Compound & Space group & System & Theory & Remark & Result \\
\hline
Ba2PtPdGa6 & R-3m, No. 166 & neutral missing Pd atom, 40 atoms/cell & HSE03 & - & density of states within about 0.4 eV of the Fermi level 0.281 states/eV per atom \\
Ba2CuGe3 & Fmmm & neutral Ba vacancy (next to 4 Cu and 8 Ge), 24-atom cell & HSE12s & - & density of states within about 0.4 eV of the Fermi level 0.350 states/eV per atom \\
YbGd2In3 & P-3m1, No. 164 & - & mBEEF & 4f moments left out & net magnetic moment 2.48 μB/atom \\
TaCoNiSi3 & R3m, No. 160 & (11-20) surface plane, film thickness 9.6 Å & SOGGA & - & density of states within about 0.2 eV of the Fermi level 0.376 states/eV per atom \\
Ca3TaN3 & Cmcm, No. 63 & - & DFT-PBEsol & - & shear modulus (Hill average) 47.28 GPa; Young's modulus (Hill average) 120.0 GPa; Poisson's ratio (Hill average) 0.269; longitudinal speed of sound in a polycrystal 5.540 km/s; transverse speed of sound in a polycrystal 3.114 km/s \\
Cd2ZnSeTe2 & P3m1 & Sb substituting for Te (site 3 of 4), 1 in 16 & DFT-r2SCAN & - & theoretical widest gap near the Fermi level 0.257 eV \\
Sc3SiSe2 & C2/c, No. 15 & neutral missing Sc atom (site 2 of 2), 36-atom supercell, elemental reference states & DFT-HSE06 & doubtful: it includes the strain energy of another functional's geometry & formation energy 2.70 eV \\
CsK2InCl6 & R3 & Sr substituting for K (site 2 of 2), 1 in 6 & DD-r2SCANH & doubtful & theoretical widest gap near the Fermi level 3.593 eV \\
AgAs2 & P21/c, No. 14 & - & DFT-r2SCAN & - & theoretical smallest direct gap 0.800 eV \\
Hf3Ta2Ga3 & P-31m, No. 162 & neutral missing Hf atom, 48-atom supercell, elemental reference states & TM & doubtful: it includes the strain energy of another functional's geometry & formation energy 4.79 eV \\
CoIn2O4 & Fd-3m & - & DFT-r2SCAN & - & largest spin moment on one atom 2.591 μB \\
Ta5Ni4P4 & P-1, No. 2 & neutral missing Ta atom (11-fold site), 26 atoms/cell & DFT-r2SCAN & - & density of states within about 0.4 eV of the Fermi level 0.469 states/eV per atom \\
CaHSBr & P63mc, No. 186 & (11-20) surface plane, film thickness 6.5 Å & PET-OMAD-S (machine-learned potential) & - & surface energy 0.35 J/m2 \\
TaIr4Al5 & P4/mmm, No. 123 & (1 1 0) surface plane, film thickness 8.3 Å & r2SCAN+SOC & - & density of states within about 0.2 eV of the Fermi level 0.381 states/eV per atom \\
VGaO3 & Cmcm, No. 63 & (1 1 0) surface plane, film thickness 9.0 Å & DFT-HSE06 & not the ground state & largest spin moment on one atom 1.678 μB \\
HgBi2 & P-3m1, No. 164 & (10-10) surface plane, film thickness 15.6 Å & DFT-r2SCAN & - & mean distance to the nearest neighbour 3.013 Å; distance between the film's outermost nuclei 13.82 Å; shortest distance between two atoms 2.959 Å \\
Cr3N2 & R-3c & (0001) surface, 9.4 Å film & DFT-PBEsol & - & surface energy 2.35 J/m2 \\
Zr3Ta5C8 & C2/m, No. 12 & neutral missing Ta atom (site 3 of 3), 48 atoms/cell & LDA (VWN) & - & density of states within about 0.4 eV of the Fermi level 0.294 states/eV per atom \\
PdZn5 & P-62m & neutral Zn vacancy (next to 3 Pd and 9 Zn), 36-atom cell, Pd-rich & DFT-PBEsol & - & formation energy 0.74 eV \\
SrAu6Si & R-3m, No. 166 & (10-10) surface plane, film thickness 7.7 Å & vdW-DF2 & - & theoretical band gap 0.00 eV \\
LaYBi2 & R-3m & (11-20) surface, 11.3 Å film & DFT-r2SCAN & - & density of states within about 0.2 eV of the Fermi level 0.296 states/eV per atom \\
Ta4VMo & - & (110) slab, approx. thickness 9 Å, Nb instead of the outermost V & DFT-PBEsol & - & mean distance to the nearest neighbour 2.691 Å; height between the outermost atoms 6.758 Å; distance from a replaced site to the nearest atom of the rest of the film 2.729 Å \\
barium zirconate & R-3c, No. 167 & (11-20) surface plane, film thickness 8.9 Å & PET-OMAD-S (machine-learned potential) & - & surface energy 1.22 J/m2 \\
sudovikovite (platinum diselenide) & - & Ru on the Pt site, 1 in every 9 substituted & optPBE-vdW & - & density of states within about 0.4 eV of the Fermi level 0.345 states/eV per atom \\
Mn4OsGe & Cmmm, No. 65 & - & DFT-r2SCAN & - & volume 13.9 Å³/atom \\
Pb4SnTe5 & Immm, No. 71 & (1 0 0) surface plane, film thickness 9.1 Å & HSE03 & - & electron affinity 3.69 eV \\
Cu2CdGeTe4 & I-42m, No. 121 & Pt on the Cu site, 1 in every 8 substituted & MACE-MPA-0 (machine-learned potential) & - & substitution energy 0.27 eV \\
ZrNi2Sn & P63/mmc, No. 194 & (10-10) surface plane, film thickness 11.0 Å & MACE-MPA-0 (machine-learned potential) & - & surface energy 1.98 J/m2 \\
CoCu & R-3m, No. 166 & (11-20) surface plane, film thickness 7.4 Å & DFT-HSE06 & - & work function 4.33 eV \\
Ni7Al & I4/mmm, No. 139 & (1 0 0) surface plane, film thickness 5.2 Å & DFT-r2SCAN & - & mean distance to the nearest neighbour 2.428 Å; distance between the film's outermost nuclei 3.618 Å; shortest distance between two atoms 2.410 Å \\
ordered Zr0.5Ti0.5SeTe & - & Ta on the Zr site in a sheet, 1 in every 12 substituted & BEEF-vdW & doubtful & net spin moment of the cell 1.043 μB; largest spin moment on one atom 0.139 μB \\
cesium hexafluorotitanate & Fm-3m, No. 225 & (1 1 0) surface plane, film thickness 6.4 Å & r2SCAN+D3(BJ)-ATM+SOC & - & surface energy 0.20 J/m2 \\